DFT (PBEsol) predicts that InScGd2O (space group P4/mmm, #123) (remark: not the ground state) has a degree of spin polarisation around EF of -27.39 %, a Hill shear modulus of 50.68 GPa, a Hill Young's modulus EH of 127.7 GPa, an elastic constant C11 of 166.1 GPa, an elastic constant C12 of 26.42 GPa and an elastic constant C13 of 64.56 GPa.
hybrid DFT (HSE06) predicts that GaCo2Sc3 (space group P4/mmm, #123) (remark: doubtful) has a degree of spin polarisation around EF of 30.26 %.
hybrid DFT (HSE06) gives Co2Si (space group Fm-3m, #225) (remark: doubtful) a degree of spin polarisation around EF of -60.75 % and a largest on-site spin moment of 0.721 Bohr magnetons.
r2SCAN+rVV10 predicts that Au8CrZr (space group P4/m, #83) (remark: doubtful) has a degree of spin polarisation around EF of 33.83 %.
DFT (r2SCAN) gives Pd5CuTi2 (space group I4/mmm, #139) a degree of spin polarisation around EF of 83.88 % and a largest on-site spin moment of 0.554 Bohr magnetons.
r2SCAN+rVV10 gives MoNbSeTe3 (space group P3m1, #156) a degree of spin polarisation around EF of -43.51 % and a largest on-site spin moment of 0.575 Bohr magnetons.
DFT (r2SCAN) predicts that Pt3Rh2Nd (space group Cmmm, #65) has a degree of spin polarisation around EF of 40.26 % and a largest on-site spin moment of 3.228 Bohr magnetons.
LAK predicts that Ni4HgCa (space group F-43m, #216) has a degree of spin polarisation around EF of -75.58 % and a largest on-site spin moment of 0.502 Bohr magnetons.
r2SCAN+D3(BJ) predicts that MoTiReS6 (space group P3m1, #156) (remark: doubtful) has a degree of spin polarisation around EF of 39.63 %.
DFT (PBEsol) predicts that MoHfWO6 (space group P312, #149) has a degree of spin polarisation around EF of -44.27 %.
DFT (r2SCAN) gives ordered EuSe0.25Te0.75 (space group R-3m, #166) a degree of spin polarisation around EF of 99.80 % and a largest on-site spin moment of 6.934 Bohr magnetons.
DFT (r2SCAN) gives Tl2VF6 (space group Fm-3m) (+1.6% uniaxial strain along [111], other dimensions held) a degree of spin polarisation around EF of 100 % and a uniaxial stress (+ tensile, − compressive) of 0.432 GPa.
DFT (r2SCAN) gives AuCuSc10 (space group I4/mmm, #139) a degree of spin polarisation around EF of 23.66 %.
HSEsol gives Mo2NiGa (space group F-43m) (on the lattice of Fe2NiGa) a degree of spin polarisation around EF of 91.30 % and a largest on-site spin moment of 0.771 Bohr magnetons.
r2SCAN+rVV10 predicts that Ni2Pt7 (space group P-31m, #162) (at p = 5 GPa) (remark: doubtful) has a degree of spin polarisation around EF of -29.28 %.
optB86b-vdW+U gives SnGdC (space group P4/nmm, #129) (remark: doubtful) a degree of spin polarisation around EF of -2.82 %.
DFT (PBEsol) predicts that NiPdAg3 (space group P2/m, #10) (remark: doubtful) has a degree of spin polarisation around EF of -11.70 %.
DFT (PBEsol) predicts that Eu2Bi3 (space group Immm) has a degree of spin polarisation around EF of 84.04 %, a Hill shear modulus of 23.57 GPa, a Hill Young's modulus EH of 59.87 GPa, a largest on-site spin moment of 6.798 Bohr magnetons, a Poisson's ratio (Voigt–Reuss–Hill average) of 0.270 and a polycrystalline longitudinal sound velocity of 2.777 km s⁻¹.
r2SCAN+rVV10 predicts that CuNi7 (space group Fm-3m, #225) has a degree of spin polarisation around EF of -75.56 % and a largest on-site spin moment of 0.773 Bohr magnetons.
DFT (PBEsol) predicts that corundum-type V2O3 (under uniaxial strain of +2.4% in the [0001] direction, other dimensions fixed) (remark: doubtful: two programs disagree under PBEsol) has a degree of spin polarisation around EF of 3.71 %.
r2SCAN+D3(BJ) gives InVO2 (space group R-3m, #166) a degree of spin polarisation around EF of 77.38 % and a largest on-site spin moment of 1.554 Bohr magnetons.
DFT (PBEsol) gives Co5WTi4 (space group P4/mmm, #123) (remark: doubtful) a degree of spin polarisation around EF of -4.47 %.
DFT (r2SCAN) gives Cu8Ni2IrCo (space group I4/mmm, #139) (remark: doubtful) a degree of spin polarisation around EF of -21.89 %.
WC gives CdAu2Ce (space group Fm-3m, #225) a degree of spin polarisation around EF of 46.02 % and a largest on-site spin moment of 0.502 Bohr magnetons.